Relaxed structures from a DFT study of the etch step (*O)3Si(OCH3) + HF(g) + H2O(g) → (*O)2SiF(OCH3) + *OH + H2O(g) (HF breaking the Si-O back bond, with H2O as the proton's relay) on α-cristobalite SiO2(101) with 4.9 OCH3 per nm²

They can include metastable forms, forms that only their symmetry keeps from distorting, and reference structures, such as a clean host or a free molecule. Many lattices were held, and may come from another functional. Learned potentials proposed many of the starting structures, and made any amorphous part.

A slab (8 C, 1 F, 35 H, 65 O and 32 Si atoms), relaxed in r2SCAN+rVV10 with the first 40 atoms held:
141
Lattice="12.8567 0 0 -2.0524 12.6918 0 0 0 25" pbc="T T F"
H 7.08 2.814 6
H 3.353 5.987 6
H -0.375 9.16 6
H 8.755 12.333 6
H 1.73 0.184 6.474
H 10.859 3.357 6.474
H 7.132 6.53 6.474
H 3.405 9.703 6.474
O 5.86 1.102 7.332
O 2.133 4.275 7.332
O 11.262 7.448 7.332
O 7.535 10.621 7.332
Si 6.589 2.542 7.355
Si 2.862 5.715 7.355
Si -0.866 8.888 7.355
Si 8.264 12.061 7.355
Si 2.254 0.295 7.843
O 9.267 0.518 7.774
Si 11.383 3.467 7.843
O 5.539 3.691 7.774
Si 7.656 6.64 7.843
O 1.812 6.864 7.774
Si 3.929 9.813 7.843
O 10.941 10.037 7.774
O 0 2.816 7.898
O 9.129 5.989 7.898
O 5.402 9.162 7.898
O 1.675 12.335 7.898
Si 5.232 0.017 8.345
O 2.383 1.84 8.29
Si 1.505 3.19 8.345
O 11.512 5.013 8.29
Si 10.634 6.363 8.345
O 7.785 8.186 8.29
Si 6.907 9.536 8.345
O 4.058 11.358 8.29
O 7.806 2.577 8.414
O 4.078 5.75 8.414
O 0.351 8.923 8.414
O 9.481 12.096 8.414
Si 9.105 1.722 8.839
Si 5.376 4.891 8.843
Si 1.651 8.065 8.848
Si 10.777 11.237 8.842
O 10.41 2.675 8.869
O 6.68 5.845 8.868
O 2.953 9.022 8.867
O -0.773 12.19 8.869
O 5.275 0.639 9.841
O 1.534 3.814 9.836
O 10.677 7.005 9.828
O 6.938 10.166 9.835
O 8.902 1.126 10.323
O 5.165 4.269 10.316
O 1.468 7.473 10.338
O 10.55 10.631 10.319
Si 4.727 0.358 11.334
Si 1.001 3.544 11.335
O 9.381 5.286 11.284
Si 10.122 6.722 11.316
O 5.631 8.452 11.305
Si 6.392 9.875 11.326
O 1.925 11.617 11.314
O 0.257 2.11 11.35
O 9.079 7.876 11.739
Si 9.546 1.293 11.792
O 3.697 1.518 11.769
O 7.283 3.751 11.831
Si 5.813 4.418 11.788
O -0.037 4.701 11.759
Si 2.079 7.617 11.83
O -0.203 10.094 11.828
Si -1.671 10.77 11.795
O 5.347 11.034 11.753
O 11.009 0.619 11.856
O 3.552 6.967 11.919
O 9.68 2.838 12.238
O 5.96 5.976 12.187
O -1.51 12.32 12.224
Si 12.516 0.979 12.331
Si 8.778 4.183 12.292
Si 5.08 7.323 12.322
O 2.194 9.173 12.27
Si 1.288 10.513 12.296
O 5.938 0.372 12.411
O 2.234 3.592 12.379
O 11.337 6.761 12.379
O 7.606 9.924 12.387
O 8.566 0.524 12.822
Si 3.521 2.732 12.833
O 4.852 3.657 12.837
Si -0.228 5.905 12.83
O 1.095 6.843 12.846
Si 8.899 9.065 12.828
O 10.223 10.006 12.841
Si 5.222 12.248 12.811
O 8.797 4.833 13.771
O 5.209 7.897 13.828
O 1.278 11.161 13.785
O 12.538 1.523 13.857
H 3.918 10.089 14.205
O 3.233 2.218 14.335
O -0.513 5.38 14.329
O 8.629 8.526 14.322
O 5.192 11.741 14.354
H 0.639 3.682 14.699
H 6.564 6.599 14.732
H 9.769 6.833 14.746
H 4.385 0.551 14.792
H 7.609 3.445 14.804
H -0.349 10.311 14.774
H 1.173 0.501 14.885
C 8.499 4.067 14.94
C 0.729 10.463 14.899
C 4.291 10.799 14.945
C 0.111 0.744 14.975
C 5.631 7.124 14.952
H 1.212 9.487 15.032
C 4.222 1.573 15.146
H 5.17 2.119 15.136
C 0.463 4.682 15.104
H 1.411 5.232 15.129
C 9.612 7.851 15.11
H 10.567 8.388 15.091
H 10.332 12.512 15.06
H 9.629 0.884 15.189
H 9.35 3.429 15.2
H 4.86 6.4 15.236
H 6.466 12.53 15.327
H 3.457 11.333 15.403
H 4.842 10.249 15.708
H 8.317 4.758 15.764
H 5.802 7.813 15.781
H 0.898 11.069 15.792
O 9.099 0.429 15.854
H -0.045 1.344 15.873
H 0.074 4.596 16.12
H 9.243 7.82 16.137
H 3.846 1.548 16.17
H 8.024 1.386 16.472
F 7.3 1.94 16.79

A slab (8 C, 1 F, 35 H, 65 O and 32 Si atoms), relaxed in r2SCAN+rVV10 with the first 40 atoms held:
141
Lattice="12.8567 0 0 -2.0524 12.6918 0 0 0 25" pbc="T T F"
H 7.08 2.814 6
H 3.353 5.987 6
H -0.375 9.16 6
H 8.755 12.333 6
H 1.73 0.184 6.474
H 10.859 3.357 6.474
H 7.132 6.53 6.474
H 3.405 9.703 6.474
O 5.86 1.102 7.332
O 2.133 4.275 7.332
O 11.262 7.448 7.332
O 7.535 10.621 7.332
Si 6.589 2.542 7.355
Si 2.862 5.715 7.355
Si -0.866 8.888 7.355
Si 8.264 12.061 7.355
Si 2.254 0.295 7.843
O 9.267 0.518 7.774
Si 11.383 3.467 7.843
O 5.539 3.691 7.774
Si 7.656 6.64 7.843
O 1.812 6.864 7.774
Si 3.929 9.813 7.843
O 10.941 10.037 7.774
O 0 2.816 7.898
O 9.129 5.989 7.898
O 5.402 9.162 7.898
O 1.675 12.335 7.898
Si 5.232 0.017 8.345
O 2.383 1.84 8.29
Si 1.505 3.19 8.345
O 11.512 5.013 8.29
Si 10.634 6.363 8.345
O 7.785 8.186 8.29
Si 6.907 9.536 8.345
O 4.058 11.358 8.29
O 7.806 2.577 8.414
O 4.078 5.75 8.414
O 0.351 8.923 8.414
O 9.481 12.096 8.414
Si 9.101 1.717 8.846
Si 5.375 4.892 8.84
Si 1.652 8.064 8.848
Si 10.777 11.24 8.835
O 10.408 2.673 8.871
O 6.682 5.844 8.867
O 2.952 9.024 8.867
O -0.774 12.192 8.869
O 5.276 0.64 9.84
O 1.547 3.852 9.819
O 10.652 6.997 9.838
O 6.96 10.171 9.82
O 8.909 1.12 10.34
O 5.164 4.276 10.315
O 1.478 7.455 10.333
O 10.553 10.634 10.311
O 0.375 2.113 11.339
Si 1.05 3.578 11.327
Si 10.158 6.716 11.348
Si 6.407 10.008 11.327
Si 4.789 0.41 11.363
O 9.462 5.259 11.37
O 5.632 8.591 11.416
O 1.976 11.675 11.422
O -0.14 10.103 11.741
O 5.497 11.277 11.661
O 11.115 0.657 11.787
Si 9.622 1.251 11.773
O 3.766 1.597 11.764
O 7.298 3.79 11.806
Si 5.839 4.483 11.768
O -0.028 4.691 11.773
Si 2.114 7.617 11.814
O 9.092 7.838 11.821
Si -1.605 10.769 11.757
O 3.599 6.991 11.888
O 6.016 6.052 12.104
O 2.206 9.165 12.249
O -1.436 12.314 12.201
Si 12.616 0.985 12.306
O 9.65 2.782 12.277
Si 8.788 4.151 12.321
Si 5.11 7.379 12.334
O 7.686 10.017 12.335
Si 1.325 10.511 12.315
O 6.007 0.47 12.422
O 2.293 3.68 12.353
O 11.402 6.798 12.374
Si 3.57 2.811 12.817
Si -0.183 5.914 12.83
O 1.158 6.818 12.843
Si 8.937 9.121 12.793
O 10.303 9.995 12.813
O 8.791 0.328 12.863
O 4.889 3.759 12.859
Si 4.981 12.055 13.044
O 4.299 10.669 13.638
H 7.298 12.598 13.586
O -0.227 1.521 13.832
O 8.769 4.753 13.827
O 1.183 11.063 13.838
O 5.224 7.795 13.895
O 3.248 2.297 14.316
O -0.478 5.408 14.335
O 8.61 8.741 14.342
F 7.254 -0.001 14.559
H 4.109 0.448 14.719
H 0.643 3.681 14.668
H 9.545 6.92 14.745
H -0.56 10.316 14.697
H 1.216 0.344 14.764
H 7.217 3.738 14.782
H 6.607 6.547 14.812
H 0.864 9.251 14.835
C 0.527 10.295 14.841
H 7.928 10.765 14.763
C 8.276 3.986 14.923
H 4.914 5.996 14.914
C 5.569 6.875 14.923
O 7.783 11.717 14.899
C 0.227 0.768 14.957
H 5.184 1.844 14.976
H 8.846 3.059 15.041
H 3.352 9.471 14.971
C 3.95 10.384 14.975
C 4.153 1.485 15.065
C 0.491 4.678 15.089
H 1.45 5.207 15.111
C 9.515 7.947 15.121
H 10.526 8.367 15.095
H 10.322 12.662 15.197
H 3.375 11.193 15.437
H 6.947 11.79 15.38
H 4.845 10.195 15.582
H 0.294 1.455 15.803
H 8.384 4.589 15.827
H 0.765 10.736 15.812
H 5.456 7.391 15.88
H 3.848 1.53 16.113
H 0.112 4.584 16.109
H 9.153 7.948 16.15

A slab (8 C, 1 F, 35 H, 65 O and 32 Si atoms), relaxed in r2SCAN+rVV10 with the first 40 atoms held:
141
Lattice="12.8567 0 0 -2.0524 12.6918 0 0 0 25" pbc="T T F"
H 7.08 2.814 6
H 3.353 5.987 6
H -0.375 9.16 6
H 8.755 12.333 6
H 1.73 0.184 6.474
H 10.859 3.357 6.474
H 7.132 6.53 6.474
H 3.405 9.703 6.474
O 5.86 1.102 7.332
O 2.133 4.275 7.332
O 11.262 7.448 7.332
O 7.535 10.621 7.332
Si 6.589 2.542 7.355
Si 2.862 5.715 7.355
Si -0.866 8.888 7.355
Si 8.264 12.061 7.355
Si 2.254 0.295 7.843
O 9.267 0.518 7.774
Si 11.383 3.467 7.843
O 5.539 3.691 7.774
Si 7.656 6.64 7.843
O 1.812 6.864 7.774
Si 3.929 9.813 7.843
O 10.941 10.037 7.774
O 0 2.816 7.898
O 9.129 5.989 7.898
O 5.402 9.162 7.898
O 1.675 12.335 7.898
Si 5.232 0.017 8.345
O 2.383 1.84 8.29
Si 1.505 3.19 8.345
O 11.512 5.013 8.29
Si 10.634 6.363 8.345
O 7.785 8.186 8.29
Si 6.907 9.536 8.345
O 4.058 11.358 8.29
O 7.806 2.577 8.414
O 4.078 5.75 8.414
O 0.351 8.923 8.414
O 9.481 12.096 8.414
Si 9.104 1.716 8.848
Si 5.376 4.89 8.845
Si 1.65 8.06 8.848
Si 10.773 11.239 8.833
O 10.404 2.679 8.862
O 6.679 5.848 8.868
O 2.95 9.025 8.87
O -0.774 12.189 8.871
O 1.567 3.866 9.812
O 10.69 7.029 9.821
O 6.914 10.2 9.825
O 5.261 0.587 9.866
O 8.936 1.113 10.334
O 5.193 4.268 10.325
O 1.488 7.413 10.319
O 10.516 10.613 10.296
O 9.534 5.201 11.233
Si 1.203 3.539 11.347
Si 10.223 6.652 11.316
O 5.754 8.428 11.315
Si 6.475 9.873 11.342
Si 4.775 0.336 11.386
O 11.337 0.782 11.426
O 0.756 1.999 11.412
O 1.958 11.607 11.481
O -0.128 10.006 11.597
Si 9.809 1.237 11.692
O 7.4 3.746 11.719
Si -1.583 10.683 11.714
O 3.791 1.534 11.82
Si 5.93 4.405 11.76
O 3.64 6.956 11.839
Si 2.132 7.536 11.798
O 0.026 4.521 11.853
O 9.138 7.716 11.858
O 5.469 10.975 11.929
Si -0.124 0.924 12.221
O 9.798 2.776 12.195
Si 8.896 4.103 12.223
O 6.051 5.959 12.178
O -1.395 12.205 12.211
O 2.488 3.77 12.303
O 11.475 6.693 12.333
Si 5.154 7.299 12.294
O 2.161 9.07 12.274
O 7.773 9.903 12.298
Si 1.274 10.415 12.323
O 6.026 0.326 12.432
O 9.154 0.29 12.806
Si 3.66 2.794 12.829
Si -0.138 5.801 12.837
O 1.221 6.679 12.82
Si 9.008 9.016 12.799
O 10.376 9.874 12.79
O 5.054 3.616 12.869
Si 4.699 11.742 13.108
H 7.657 12.475 13.431
O 8.89 4.75 13.713
O 3.606 10.724 13.718
O 12.489 1.393 13.752
O 5.244 7.845 13.82
O 0.918 10.916 13.832
O 3.266 2.323 14.328
O -0.46 5.36 14.359
O 8.679 8.659 14.356
F 5.458 12.178 14.445
H 0.244 9.048 14.511
H 0.543 3.546 14.589
H 1.191 0.356 14.686
H 3.897 0.365 14.658
H 9.649 6.847 14.722
C 0.161 10.119 14.738
H -0.894 10.404 14.703
H 6.649 6.679 14.816
C 0.187 0.738 14.896
H 9.297 3.089 14.905
H 7.593 3.625 14.892
C 8.636 3.962 14.872
C 5.611 7.011 14.916
H 8.271 10.554 14.877
H 5.118 1.624 15.006
H 4.96 6.131 14.985
H 2.941 9.292 14.999
C 3.532 10.21 15.033
O 8.15 11.515 14.958
C 4.051 1.376 15.053
C 0.445 4.52 15.078
C 9.576 7.856 15.137
H 1.435 4.983 15.154
H 10.574 8.306 15.166
H 7.232 11.623 15.235
H 10.336 12.612 15.206
H 4.524 9.968 15.421
H 0.25 1.473 15.701
H 8.825 4.586 15.748
H 0.544 10.293 15.747
H 3.044 10.93 15.7
H 5.508 7.599 15.83
H 3.726 1.405 16.095
H 0.037 4.376 16.08
H 9.175 7.809 16.151

A slab (8 C, 1 F, 35 H, 65 O and 32 Si atoms), relaxed in r2SCAN+rVV10 with the first 40 atoms held:
141
Lattice="12.8567 0 0 -2.0524 12.6918 0 0 0 25" pbc="T T F"
H 7.08 2.814 6
H 3.353 5.987 6
H -0.375 9.16 6
H 8.755 12.333 6
H 1.73 0.184 6.474
H 10.859 3.357 6.474
H 7.132 6.53 6.474
H 3.405 9.703 6.474
O 5.86 1.102 7.332
O 2.133 4.275 7.332
O 11.262 7.448 7.332
O 7.535 10.621 7.332
Si 6.589 2.542 7.355
Si 2.862 5.715 7.355
Si -0.866 8.888 7.355
Si 8.264 12.061 7.355
Si 2.254 0.295 7.843
O 9.267 0.518 7.774
Si 11.383 3.467 7.843
O 5.539 3.691 7.774
Si 7.656 6.64 7.843
O 1.812 6.864 7.774
Si 3.929 9.813 7.843
O 10.941 10.037 7.774
O 0 2.816 7.898
O 9.129 5.989 7.898
O 5.402 9.162 7.898
O 1.675 12.335 7.898
Si 5.232 0.017 8.345
O 2.383 1.84 8.29
Si 1.505 3.19 8.345
O 11.512 5.013 8.29
Si 10.634 6.363 8.345
O 7.785 8.186 8.29
Si 6.907 9.536 8.345
O 4.058 11.358 8.29
O 7.806 2.577 8.414
O 4.078 5.75 8.414
O 0.351 8.923 8.414
O 9.481 12.096 8.414
Si 9.1 1.719 8.839
Si 5.378 4.893 8.841
Si 1.65 8.064 8.846
Si 10.781 11.237 8.849
O 10.409 2.669 8.869
O 6.681 5.848 8.867
O 2.953 9.02 8.867
O -0.775 12.196 8.867
O 5.265 0.659 9.828
O 1.544 3.802 9.848
O 10.664 7.005 9.826
O 6.941 10.174 9.831
O 8.858 1.112 10.313
O 5.18 4.284 10.32
O 1.455 7.448 10.324
O 10.603 10.641 10.338
Si 4.709 0.369 11.314
O 0.25 2.102 11.342
Si 1.003 3.533 11.347
O 9.392 5.276 11.306
Si 10.121 6.719 11.318
O 5.629 8.456 11.284
Si 6.387 9.88 11.318
O 1.91 11.631 11.287
O 3.666 1.524 11.745
O 9.071 7.864 11.748
O 10.975 0.567 11.783
Si 9.514 1.253 11.778
Si 5.825 4.444 11.792
O -0.027 4.696 11.778
Si 2.086 7.605 11.806
Si -1.651 10.786 11.834
O 5.341 11.032 11.751
O 7.29 3.771 11.851
O 3.555 6.937 11.876
O -0.173 10.147 11.934
O 9.676 2.799 12.215
O 5.967 5.997 12.208
O 2.229 9.163 12.203
Si 12.452 0.986 12.297
Si 8.799 4.157 12.304
Si 5.067 7.337 12.303
Si 1.357 10.518 12.322
O -1.548 12.341 12.276
O 5.935 0.422 12.369
O 2.211 3.547 12.43
O 11.354 6.779 12.358
O 7.599 9.921 12.384
O 8.559 0.479 12.827
Si 3.549 2.726 12.825
O 4.844 3.685 12.823
Si -0.223 5.92 12.826
O 1.11 6.843 12.841
Si 8.895 9.064 12.826
O 10.218 10 12.84
Si 5.174 12.251 12.796
O 12.381 1.611 13.793
O 8.864 4.761 13.803
O 5.153 7.951 13.798
O 1.514 11.143 13.804
H 2.172 0.579 14.185
O -0.545 5.425 14.328
O 8.612 8.534 14.323
O 4.872 11.76 14.315
O 3.513 2.181 14.353
H 10.75 0.711 14.727
H 9.783 6.852 14.718
H 6.041 10.085 14.732
H 0.442 3.655 14.764
C 11.822 0.878 14.881
C 2.507 1.321 14.913
H 2.569 9.703 14.875
H 8.115 3.191 14.973
H 9.886 3.445 15.04
C 8.913 3.942 14.972
H 4.724 6.288 14.996
H 6.434 6.806 14.965
C 5.396 7.152 14.958
C 1.701 10.36 14.988
H 10.269 12.602 15.004
H 5.092 1.643 15.137
C 0.374 4.684 15.128
H 1.369 5.141 15.115
C 9.601 7.857 15.107
H 10.542 8.417 15.117
C 5.829 11.076 15.139
H 6.121 0.475 15.152
H 1.66 1.923 15.245
H 0.812 9.752 15.192
H 6.758 11.651 15.207
O 5.773 1.213 15.689
H 2.95 0.806 15.767
H 11.96 1.467 15.789
H 8.783 4.594 15.837
H 5.217 7.778 15.834
H 1.87 11.044 15.82
H 9.218 7.788 16.127
H 5.387 10.982 16.132
H -0.002 4.684 16.152
H 5.029 0.498 16.81
F 2.458 12.67 17.45

A slab (8 C, 1 F, 35 H, 65 O and 32 Si atoms), relaxed in r2SCAN+rVV10 with the first 40 atoms held:
141
Lattice="12.8567 0 0 -2.0524 12.6918 0 0 0 25" pbc="T T F"
H 7.08 2.814 6
H 3.353 5.987 6
H -0.375 9.16 6
H 8.755 12.333 6
H 1.73 0.184 6.474
H 10.859 3.357 6.474
H 7.132 6.53 6.474
H 3.405 9.703 6.474
O 5.86 1.102 7.332
O 2.133 4.275 7.332
O 11.262 7.448 7.332
O 7.535 10.621 7.332
Si 6.589 2.542 7.355
Si 2.862 5.715 7.355
Si -0.866 8.888 7.355
Si 8.264 12.061 7.355
Si 2.254 0.295 7.843
O 9.267 0.518 7.774
Si 11.383 3.467 7.843
O 5.539 3.691 7.774
Si 7.656 6.64 7.843
O 1.812 6.864 7.774
Si 3.929 9.813 7.843
O 10.941 10.037 7.774
O 0 2.816 7.898
O 9.129 5.989 7.898
O 5.402 9.162 7.898
O 1.675 12.335 7.898
Si 5.232 0.017 8.345
O 2.383 1.84 8.29
Si 1.505 3.19 8.345
O 11.512 5.013 8.29
Si 10.634 6.363 8.345
O 7.785 8.186 8.29
Si 6.907 9.536 8.345
O 4.058 11.358 8.29
O 7.806 2.577 8.414
O 4.078 5.75 8.414
O 0.351 8.923 8.414
O 9.481 12.096 8.414
Si 9.101 1.718 8.845
Si 5.376 4.895 8.83
Si 1.651 8.065 8.843
O 10.407 2.673 8.868
O 6.683 5.845 8.869
O 2.953 9.021 8.867
Si 10.78 11.238 8.851
O -0.775 12.196 8.866
O 5.268 0.659 9.829
O 1.551 3.802 9.847
O 6.955 10.197 9.816
O 10.645 6.955 9.85
O 8.881 1.116 10.324
O 5.143 4.291 10.303
O 1.468 7.448 10.322
O 10.609 10.643 10.343
Si 4.739 0.383 11.328
O 5.68 8.478 11.277
Si 6.408 9.918 11.308
O 1.913 11.658 11.313
O 0.287 2.123 11.392
Si 1.043 3.549 11.36
Si 10.173 6.728 11.376
O 9.484 5.279 11.533
O 7.315 3.789 11.707
Si 5.852 4.467 11.736
O 5.353 11.054 11.734
O 11.007 0.577 11.795
Si 9.53 1.233 11.798
O 3.707 1.55 11.764
O 0.026 4.725 11.791
O 3.614 6.955 11.826
Si 2.146 7.622 11.781
O 9.123 7.878 11.788
Si -1.626 10.796 11.833
O -0.15 10.147 11.913
O 9.686 2.78 12.25
O 6.028 6.014 12.153
O 2.278 9.184 12.164
Si 12.48 0.991 12.324
Si 5.121 7.347 12.277
Si 1.375 10.515 12.32
O -1.51 12.351 12.269
O 5.963 0.432 12.377
O 2.271 3.586 12.42
Si 8.762 4.099 12.359
O 11.45 6.845 12.363
O 7.64 9.965 12.352
O 8.581 0.455 12.84
Si 3.607 2.766 12.824
O 4.909 3.723 12.813
Si -0.139 5.962 12.825
O 1.203 6.863 12.848
Si 8.915 9.105 12.829
Si 5.183 12.239 12.834
O 10.25 10.024 12.858
O 12.413 1.585 13.832
O 5.195 7.923 13.786
O 1.495 11.079 13.829
O 8.475 4.469 13.918
H 2.362 0.595 14.207
O -0.447 5.476 14.337
O 8.581 8.587 14.323
O 4.865 11.68 14.307
O 3.607 2.273 14.369
H 10.021 7.091 14.596
H 10.669 0.834 14.713
H 6.838 3.461 14.667
H 0.42 3.63 14.728
H 2.806 9.71 14.699
H 6.181 10.103 14.681
H 6.399 6.57 14.815
C 11.749 0.885 14.888
C 2.694 1.332 14.942
H 10.312 4.756 14.876
C 5.464 7.125 14.938
H 5.578 2.609 14.979
C 9.385 4.193 14.999
H 1.482 5.039 15.012
C 1.961 10.352 14.963
H 10.094 12.561 14.995
H 9.597 3.123 15.051
C 0.456 4.662 15.087
H 4.647 6.419 15.125
C 9.525 7.901 15.14
C 5.824 11.027 15.143
H 1.827 1.86 15.347
O 6.443 2.873 15.33
H 1.152 9.744 15.381
H 6.66 11.697 15.353
H 10.288 8.594 15.509
H 3.215 0.81 15.745
H 2.296 11.076 15.707
H 11.924 1.436 15.814
H 7.525 1.835 15.754
H 5.557 7.799 15.79
H 8.887 4.495 15.922
F 8.284 1.302 16.024
H 8.985 7.476 15.988
H 0.142 4.695 16.132
H 5.324 10.791 16.084

A slab (8 C, 1 F, 35 H, 65 O and 32 Si atoms), relaxed in r2SCAN+rVV10 with the first 40 atoms held:
141
Lattice="12.8567 0 0 -2.0524 12.6918 0 0 0 25" pbc="T T F"
H 7.08 2.814 6
H 3.353 5.987 6
H -0.375 9.16 6
H 8.755 12.333 6
H 1.73 0.184 6.474
H 10.859 3.357 6.474
H 7.132 6.53 6.474
H 3.405 9.703 6.474
O 5.86 1.102 7.332
O 2.133 4.275 7.332
O 11.262 7.448 7.332
O 7.535 10.621 7.332
Si 6.589 2.542 7.355
Si 2.862 5.715 7.355
Si -0.866 8.888 7.355
Si 8.264 12.061 7.355
Si 2.254 0.295 7.843
O 9.267 0.518 7.774
Si 11.383 3.467 7.843
O 5.539 3.691 7.774
Si 7.656 6.64 7.843
O 1.812 6.864 7.774
Si 3.929 9.813 7.843
O 10.941 10.037 7.774
O 0 2.816 7.898
O 9.129 5.989 7.898
O 5.402 9.162 7.898
O 1.675 12.335 7.898
Si 5.232 0.017 8.345
O 2.383 1.84 8.29
Si 1.505 3.19 8.345
O 11.512 5.013 8.29
Si 10.634 6.363 8.345
O 7.785 8.186 8.29
Si 6.907 9.536 8.345
O 4.058 11.358 8.29
O 7.806 2.577 8.414
O 4.078 5.75 8.414
O 0.351 8.923 8.414
O 9.481 12.096 8.414
Si 9.106 1.719 8.846
Si 5.376 4.893 8.84
Si 10.777 11.237 8.843
O 10.408 2.677 8.867
O 6.681 5.846 8.868
Si 1.65 8.064 8.85
O 2.953 9.021 8.867
O -0.774 12.192 8.868
O 5.269 0.642 9.839
O 1.526 3.828 9.832
O 10.653 7.014 9.822
O 6.944 10.171 9.829
O 8.925 1.123 10.335
O 5.164 4.282 10.317
O 1.468 7.466 10.34
O 10.561 10.629 10.32
Si 4.701 0.375 11.326
O 0.217 2.146 11.334
Si 0.972 3.575 11.328
O 9.347 5.324 11.316
Si 10.093 6.758 11.312
O 5.592 8.503 11.313
Si 6.372 9.917 11.314
O 1.897 11.641 11.321
O 3.665 1.548 11.727
O 9.056 7.921 11.726
O 5.349 11.104 11.703
Si 9.532 1.301 11.825
Si 5.796 4.463 11.791
O -0.059 4.738 11.753
Si 2.065 7.633 11.837
Si -1.671 10.793 11.8
O 10.999 0.64 11.943
O 7.258 3.784 11.864
O 3.537 6.976 11.946
O -0.208 10.113 11.867
O 9.659 2.859 12.232
O 5.951 6.022 12.178
O 2.19 9.189 12.25
O -1.51 12.351 12.194
Si 12.526 1.011 12.342
Si 8.761 4.201 12.311
Si 5.062 7.365 12.327
Si 1.291 10.531 12.323
O 5.899 0.42 12.415
O 2.207 3.622 12.377
O 11.323 6.821 12.353
O 7.578 9.962 12.388
O 8.53 0.541 12.841
Si 3.508 2.755 12.784
O 4.806 3.721 12.831
Si -0.261 5.948 12.816
Si 8.878 9.108 12.818
O 10.199 10.05 12.841
Si 5.174 12.278 12.8
O 1.075 6.863 12.857
O 8.802 4.824 13.804
O 5.214 7.939 13.833
O 1.315 11.166 13.811
O -0.191 1.578 13.851
O 3.321 2.111 14.266
O -0.618 5.432 14.304
O 8.599 8.567 14.313
O 4.926 11.695 14.296
H 0.58 3.784 14.726
H 9.783 6.899 14.724
H -0.162 10.019 14.745
H 6.108 10.042 14.742
H 6.486 6.61 14.807
H 1.194 0.43 14.901
H 4.501 0.796 14.913
C 0.845 10.411 14.935
C 0.155 0.761 14.974
H 9.398 3.236 15.013
H 7.645 3.575 15.012
C 8.642 4.028 14.976
C 5.534 7.126 14.961
H 6.897 11.624 14.985
H 10.302 12.578 15.045
C 9.585 7.903 15.108
H 10.52 8.472 15.128
H 1.52 9.573 15.139
C 5.959 11.07 15.075
H 2.913 3.917 15.244
C 0.291 4.748 15.156
H 4.745 6.389 15.151
H 3.599 12.501 15.23
H 1.183 5.358 15.336
C 3.369 2.943 15.437
O 5.06 0.468 15.639
H 4.408 3.081 15.747
H 8.768 4.681 15.841
H 5.62 7.785 15.827
H 0.817 11.074 15.799
H 0.035 1.366 15.874
H -0.214 4.573 16.109
H 9.193 7.834 16.125
H 5.634 11.081 16.116
H 2.825 2.43 16.232
H 4.038 0.149 16.719
F 3.295 0.04 17.337

A slab (8 C, 1 F, 35 H, 65 O and 32 Si atoms), relaxed in r2SCAN+rVV10 with the first 40 atoms held:
141
Lattice="12.8567 0 0 -2.0524 12.6918 0 0 0 25" pbc="T T F"
H 7.08 2.814 6
H 3.353 5.987 6
H -0.375 9.16 6
H 8.755 12.333 6
H 1.73 0.184 6.474
H 10.859 3.357 6.474
H 7.132 6.53 6.474
H 3.405 9.703 6.474
O 5.86 1.102 7.332
O 2.133 4.275 7.332
O 11.262 7.448 7.332
O 7.535 10.621 7.332
Si 6.589 2.542 7.355
Si 2.862 5.715 7.355
Si -0.866 8.888 7.355
Si 8.264 12.061 7.355
Si 2.254 0.295 7.843
O 9.267 0.518 7.774
Si 11.383 3.467 7.843
O 5.539 3.691 7.774
Si 7.656 6.64 7.843
O 1.812 6.864 7.774
Si 3.929 9.813 7.843
O 10.941 10.037 7.774
O 0 2.816 7.898
O 9.129 5.989 7.898
O 5.402 9.162 7.898
O 1.675 12.335 7.898
Si 5.232 0.017 8.345
O 2.383 1.84 8.29
Si 1.505 3.19 8.345
O 11.512 5.013 8.29
Si 10.634 6.363 8.345
O 7.785 8.186 8.29
Si 6.907 9.536 8.345
O 4.058 11.358 8.29
O 7.806 2.577 8.414
O 4.078 5.75 8.414
O 0.351 8.923 8.414
O 9.481 12.096 8.414
Si 9.105 1.722 8.837
Si 5.376 4.89 8.843
Si 1.651 8.065 8.848
Si 10.777 11.237 8.842
O 10.409 2.674 8.868
O 6.679 5.846 8.867
O 2.953 9.023 8.867
O -0.773 12.19 8.869
O 5.276 0.642 9.84
O 1.531 3.812 9.837
O 10.678 7.011 9.824
O 6.935 10.164 9.837
O 8.9 1.118 10.317
O 5.17 4.267 10.315
O 1.471 7.471 10.339
O 10.554 10.633 10.32
Si 4.735 0.364 11.335
Si 1.003 3.547 11.34
O 9.377 5.299 11.283
Si 10.123 6.731 11.313
O 5.635 8.462 11.329
Si 6.399 9.883 11.335
O 1.942 11.62 11.318
O 0.264 2.111 11.369
O 9.082 7.886 11.735
O 11.014 0.613 11.84
Si 9.555 1.296 11.78
O 3.7 1.52 11.771
O 7.294 3.752 11.827
Si 5.824 4.419 11.785
O -0.035 4.704 11.765
Si 2.084 7.616 11.83
O -0.191 10.1 11.821
Si -1.661 10.77 11.794
O 5.36 11.046 11.766
O 3.558 6.964 11.917
O 9.703 2.845 12.204
O 5.969 5.976 12.181
O -1.502 12.32 12.225
Si 12.515 0.972 12.335
Si 8.791 4.182 12.285
Si 5.085 7.319 12.33
O 2.203 9.172 12.268
Si 1.3 10.514 12.296
O 5.949 0.387 12.408
O 2.242 3.6 12.377
O 11.343 6.772 12.37
O 7.618 9.936 12.391
O 8.576 0.545 12.823
Si 3.528 2.738 12.829
O 4.863 3.658 12.836
Si -0.228 5.912 12.83
O 1.1 6.843 12.848
Si 8.908 9.07 12.829
O 10.237 10.006 12.843
Si 5.233 12.267 12.817
O 8.824 4.808 13.774
O 5.205 7.871 13.845
O 1.287 11.158 13.786
O 12.499 1.496 13.869
H 3.929 10.121 14.165
O 3.237 2.231 14.335
O -0.53 5.396 14.328
O 8.639 8.524 14.321
O 5.2 11.774 14.363
H 0.56 3.664 14.719
H 9.777 6.824 14.722
H -0.347 10.284 14.741
H 4.356 0.546 14.809
H 6.611 6.646 14.77
H 1.223 0.624 14.904
H 7.758 3.366 14.862
C 8.645 4.002 14.942
C 0.724 10.461 14.893
C 4.334 10.786 14.931
C 0.139 0.745 14.981
H 9.842 0.698 15.046
C 5.624 7.078 14.956
H 1.225 9.498 15.049
H 10.464 12.454 15.039
C 4.213 1.576 15.149
H 5.171 2.104 15.125
H 9.525 3.373 15.108
C 0.416 4.673 15.116
H 1.381 5.189 15.142
C 9.618 7.835 15.103
H 10.572 8.374 15.099
H 4.905 6.277 15.159
H 6.606 12.457 15.294
H 3.518 11.283 15.459
H 4.922 10.19 15.63
O 9.356 0.269 15.76
H 8.522 4.664 15.799
H 5.683 7.735 15.825
H 0.855 11.079 15.783
H -0.099 1.306 15.886
H 0.018 4.608 16.13
H 9.244 7.786 16.127
H 3.84 1.573 16.175
H 8.543 1.333 16.575
F 7.994 1.984 17.027
